A Ni interstitial (Ni_i) in alpha-Al2O3 (charge +3, spin 1/2, about Ci symmetry, nucleus: Al with 6 O at 1.80 to 1.98 Å and 1 Ni at 2.28 Å, 2.28 Å from the atom with the most spin, mean of 2 alike) was studied in PBEsol on HSE06 geometries (remark: the isotropic part lacks core polarization), where its ²⁷Al Fermi contact coupling A_iso equals -4.37 MHz and its ²⁷Al anisotropic hyperfine constant b (A∥ = a + 2b) equals 0.97 MHz. Vanadium (V, which isn't a vacancy) on Al's site in wurtzite AlN [P63mc] (charge -1, spin 3/2, about C1 symmetry, nucleus: Al with 4 N at 1.83 to 1.91 Å, 3.12 Å from the atom with the most spin) was studied in DD-PBE0 on HSE06 geometries (remark: the isotropic part lacks core polarization), where its ²⁷Al Fermi contact coupling A_iso equals 8.04 MHz and its ²⁷Al anisotropic hyperfine constant b (A∥ = a + 2b) equals 0.54 MHz.